| formula | symmetry | method | ΔE_f [eV/atom] |
|---|---|---|---|
| Ti2GeN | R-3m | r²SCAN | -1.22 |
| Nb4Te5S3 | Cm | r²SCAN+rVV10 | -0.82 |
| Co1 La3 Mg3 Pd2 | P-62m | GGA-PBEsol | -0.41 |
| Ir1 Ta4 Zn3 | Pmmm | HSE | -0.18 |